Simulation summary

formula; space group; case; theory; remark; result
fluorite-type platinum dialuminide; Fm-3m; Bi_Pt, 1 out of 16; TM; doubtful: it includes the strain energy of another functional's geometry; substitution energy 2.84 eV
La2OSe2; Cmc21; (100) surface, 8.3 Å film; r²SCAN+rVV10; -; ionization potential 4.75 eV
AlAg6; R-3; (11-20) face, 7.6 Å slab; r²SCAN; -; density of states within about 0.2 eV of the Fermi level 0.352 states/eV per atom
Bi2SOTe; I-4m2; -; GGA-PBEsol; -; volume 23.3 Å³ per atom